[HSE06 + SOC] InAlAs (50% In)/InAsP (56.25% P) interface, coherently strained to (001)-oriented InP: ΔE_c (InAs0.4375P0.5625 relative to In0.5Al0.5As) = -0.432 eV, ΔE_v (In0.5Al0.5As relative to InAs0.4375P0.5625) = -0.101 eV, calculated energy gap of In0.5Al0.5As = 1.429 eV, calculated energy gap of InAs0.4375P0.5625 = 0.896 eV
[HSE06 + SOC] SiGe (25% Ge)/Si interface, coherently strained to (001)-oriented Si0.75Ge0.25: ΔE_c (Si relative to Si0.75Ge0.25) = -0.202 eV, ΔE_v (Si0.75Ge0.25 relative to Si) = 0.143 eV, calculated energy gap of Si0.75Ge0.25 = 1.020 eV, calculated energy gap of Si = 0.961 eV; vs experiment: the interface of Si with Si0.75Ge0.25: conduction band offset = 0 eV (in size, film, strained, on unstrained Si (y = 0), error 60 meV, in situ x-ray photoemission); the interface of Si0.75Ge0.25 with Si: valence band offset = 0.13 eV (Si0.75Ge0.25's edge is the higher)
[HSE06 + SOC] GaAs0.4375Sb0.5625/Al0.5625Ga0.4375As0.4375Sb0.5625 on InP(001): ΔE_c (Al0.5625Ga0.4375As0.4375Sb0.5625 relative to GaAs0.4375Sb0.5625) = 0.511 eV, ΔE_v (GaAs0.4375Sb0.5625 relative to Al0.5625Ga0.4375As0.4375Sb0.5625) = 0.246 eV, calculated energy gap of GaAs0.4375Sb0.5625 = 0.693 eV, calculated energy gap of Al0.5625Ga0.4375As0.4375Sb0.5625 = 1.449 eV
[HSE06 + SOC] In0.4375Al0.4375Ga0.125As0.9375Sb0.0625/In0.3125Al0.1875Ga0.5As0.5Sb0.5 interface, coherently strained to (001)-oriented InP: ΔE_c (In0.3125Al0.1875Ga0.5As0.5Sb0.5 relative to In0.4375Al0.4375Ga0.125As0.9375Sb0.0625) = 0.122 eV, ΔE_v (In0.4375Al0.4375Ga0.125As0.9375Sb0.0625 relative to In0.3125Al0.1875Ga0.5As0.5Sb0.5) = -0.550 eV, calculated energy gap of In0.4375Al0.4375Ga0.125As0.9375Sb0.0625 = 1.197 eV, calculated energy gap of In0.3125Al0.1875Ga0.5As0.5Sb0.5 = 0.769 eV
[HSE06 + SOC] CdMgTe (25% Cd)/Cd0.8125Mg0.1875Se0.25Te0.75 interface, coherently strained to (001)-oriented CdTe: ΔE_c (Cd0.8125Mg0.1875Se0.25Te0.75 relative to Cd0.25Mg0.75Te) = -0.758 eV, ΔE_v (Cd0.25Mg0.75Te relative to Cd0.8125Mg0.1875Se0.25Te0.75) = -0.306 eV, calculated energy gap of Cd0.25Mg0.75Te = 2.429 eV, calculated energy gap of Cd0.8125Mg0.1875Se0.25Te0.75 = 1.364 eV
[a dielectric-dependent hybrid + SOC] SrZrO3/BiAl0.5Y0.5O3 on BiAl0.5Y0.5O3(001) (remark: this method failed a lab check: barrier for electrons): ΔE_c (BiAl0.5Y0.5O3 relative to SrZrO3) = -1.309 eV
[HSE06 + SOC] In0.625Al0.375As0.5P0.5/InP interface, coherently strained to (001)-oriented InP: ΔE_c (InP relative to In0.625Al0.375As0.5P0.5) = -0.274 eV, ΔE_v (In0.625Al0.375As0.5P0.5 relative to InP) = 0.077 eV, calculated energy gap of In0.625Al0.375As0.5P0.5 = 1.581 eV, calculated energy gap of InP = 1.384 eV
[HSE06 + SOC] GaAsSb (6.25% Sb)/In0.375Al0.25Ga0.375As interface, coherently strained to (001)-oriented In0.125Al0.875As: ΔE_c (In0.375Al0.25Ga0.375As relative to GaAs0.9375Sb0.0625) = 0.014 eV, ΔE_v (GaAs0.9375Sb0.0625 relative to In0.375Al0.25Ga0.375As) = 0.140 eV, calculated energy gap of GaAs0.9375Sb0.0625 = 1.021 eV, calculated energy gap of In0.375Al0.25Ga0.375As = 1.175 eV
[HSE06 + SOC] InGaAs (81.25% In)/AlSb interface, coherently strained to (110)-oriented AlSb (remark: a layer has next to no gap): ΔE_c (AlSb relative to In0.8125Ga0.1875As) = 1.608 eV, ΔE_v (In0.8125Ga0.1875As relative to AlSb) = -0.086 eV, calculated energy gap of In0.8125Ga0.1875As = 0.022 eV, calculated energy gap of AlSb = 1.543 eV
[HSE06 + SOC] InAlP (75% In)/Al0.6875Ga0.3125As0.3125P0.6875 interface, coherently strained to (001)-oriented GaAs: ΔE_c (Al0.6875Ga0.3125As0.3125P0.6875 relative to In0.75Al0.25P) = -0.227 eV, ΔE_v (In0.75Al0.25P relative to Al0.6875Ga0.3125As0.3125P0.6875) = 0.070 eV, calculated energy gap of In0.75Al0.25P = 2.002 eV, calculated energy gap of Al0.6875Ga0.3125As0.3125P0.6875 = 1.846 eV
[a dielectric-dependent hybrid + SOC] BiGa0.25Sc0.75O3/SrTiO3 interface, coherently strained to (001)-oriented SrTiO3 (remark: this method failed a lab check: barrier for electrons): ΔE_c (SrTiO3 relative to BiGa0.25Sc0.75O3) = -0.775 eV
[a dielectric-dependent hybrid + SOC] β-In0.5Ga1.5O3/β-Al0.25In0.25Ga1.5O3 on β-Al0.25In0.25Ga1.5O3(−201): ΔE_c (β-Al0.25In0.25Ga1.5O3 relative to β-In0.5Ga1.5O3) = 0.240 eV, calculated energy gap of β-In0.5Ga1.5O3 = 4.552 eV, calculated energy gap of β-Al0.25In0.25Ga1.5O3 = 4.949 eV
[a dielectric-dependent hybrid + SOC] PbHf0.25Sn0.75O3/BaTi0.25Ge0.75O3 interface, coherently strained to (001)-oriented GdScO3 (remark: this method failed a lab check: barrier for electrons): ΔE_c (BaTi0.25Ge0.75O3 relative to PbHf0.25Sn0.75O3) = -0.656 eV
[HSE06 + SOC] In0.125Al0.75Ga0.125N/AlGaN (12.5% Al) interface, coherently strained to (0001)-oriented GaN: ΔE_c (Al0.125Ga0.875N relative to In0.125Al0.75Ga0.125N) = -0.337 eV, calculated energy gap of In0.125Al0.75Ga0.125N = 4.084 eV, calculated energy gap of Al0.125Ga0.875N = 3.466 eV
[a dielectric-dependent hybrid + SOC] PbZr0.75Sn0.25O3/LaIn0.25Lu0.75O3 interface, coherently strained to (001)-oriented PbZr0.75Sn0.25O3 (remark: this method failed a lab check: barrier for electrons): ΔE_c (LaIn0.25Lu0.75O3 relative to PbZr0.75Sn0.25O3) = 2.090 eV
[HSE06 + SOC] MgSTe (56.25% Te)/Zn0.9375Mg0.0625Se0.4375Te0.5625 interface, coherently strained to (001)-oriented GaSb: ΔE_c (Zn0.9375Mg0.0625Se0.4375Te0.5625 relative to MgS0.4375Te0.5625) = -0.439 eV, ΔE_v (MgS0.4375Te0.5625 relative to Zn0.9375Mg0.0625Se0.4375Te0.5625) = -0.704 eV, calculated energy gap of MgS0.4375Te0.5625 = 2.893 eV, calculated energy gap of Zn0.9375Mg0.0625Se0.4375Te0.5625 = 1.751 eV
[HSE06 + SOC] Al0.625Ga0.375As0.75Sb0.25/In0.1875Al0.0625Ga0.75As interface, coherently strained to (001)-oriented GaAs: ΔE_c (In0.1875Al0.0625Ga0.75As relative to Al0.625Ga0.375As0.75Sb0.25) = -0.373 eV, ΔE_v (Al0.625Ga0.375As0.75Sb0.25 relative to In0.1875Al0.0625Ga0.75As) = 0.075 eV, calculated energy gap of Al0.625Ga0.375As0.75Sb0.25 = 1.420 eV, calculated energy gap of In0.1875Al0.0625Ga0.75As = 1.122 eV
[HSE06 + SOC] In0.6875Ga0.3125As/AlSb on InAs(001): ΔE_c (AlSb relative to In0.6875Ga0.3125As) = 1.340 eV, ΔE_v (In0.6875Ga0.3125As relative to AlSb) = -0.126 eV, calculated energy gap of In0.6875Ga0.3125As = 0.205 eV, calculated energy gap of AlSb = 1.419 eV
[HSE06 + SOC] SiGe (18.75% Ge)/Ge interface, coherently strained to (001)-oriented Ge: ΔE_c (Ge relative to Si0.8125Ge0.1875) = 0.628 eV, ΔE_v (Si0.8125Ge0.1875 relative to Ge) = -0.426 eV, calculated energy gap of Si0.8125Ge0.1875 = 0.513 eV, calculated energy gap of Ge = 0.716 eV
[HSE06 + SOC] In0.5625Al0.4375As/In0.6875Al0.1875Ga0.125As0.125P0.875 on In0.5625Al0.4375As(001): ΔE_c (In0.6875Al0.1875Ga0.125As0.125P0.875 relative to In0.5625Al0.4375As) = 0.058 eV, ΔE_v (In0.5625Al0.4375As relative to In0.6875Al0.1875Ga0.125As0.125P0.875) = 0.148 eV, calculated energy gap of In0.5625Al0.4375As = 1.286 eV, calculated energy gap of In0.6875Al0.1875Ga0.125As0.125P0.875 = 1.493 eV
[HSE06 + SOC] In0.8125Ga0.1875As0.0625P0.9375/In0.8125Ga0.1875As0.1875P0.8125 interface, coherently strained to (001)-oriented InP: ΔE_c (In0.8125Ga0.1875As0.1875P0.8125 relative to In0.8125Ga0.1875As0.0625P0.9375) = -0.086 eV, ΔE_v (In0.8125Ga0.1875As0.0625P0.9375 relative to In0.8125Ga0.1875As0.1875P0.8125) = -0.038 eV, calculated energy gap of In0.8125Ga0.1875As0.0625P0.9375 = 1.317 eV, calculated energy gap of In0.8125Ga0.1875As0.1875P0.8125 = 1.194 eV
[HSE06 + SOC] Ge/AlAs0.8125P0.1875 on GaAs(110) (remark: this method failed a lab check: barrier for electrons): ΔE_c (AlAs0.8125P0.1875 relative to Ge) = -0.063 eV
[HSE06 + SOC] In0.125Ga0.875As0.9375P0.0625/InAlP (56.25% In) interface, coherently strained to (001)-oriented GaAs: ΔE_c (In0.5625Al0.4375P relative to In0.125Ga0.875As0.9375P0.0625) = 0.337 eV, ΔE_v (In0.125Ga0.875As0.9375P0.0625 relative to In0.5625Al0.4375P) = 0.711 eV, calculated energy gap of In0.125Ga0.875As0.9375P0.0625 = 1.154 eV, calculated energy gap of In0.5625Al0.4375P = 2.203 eV
[HSE06 + SOC] AlGaAs (50% Al)/InAlAs (6.25% In) interface, coherently strained to (001)-oriented Al0.6875Ga0.3125As: ΔE_c (In0.0625Al0.9375As relative to Al0.5Ga0.5As) = -0.237 eV, ΔE_v (Al0.5Ga0.5As relative to In0.0625Al0.9375As) = 0.225 eV, calculated energy gap of Al0.5Ga0.5As = 1.951 eV, calculated energy gap of In0.0625Al0.9375As = 1.939 eV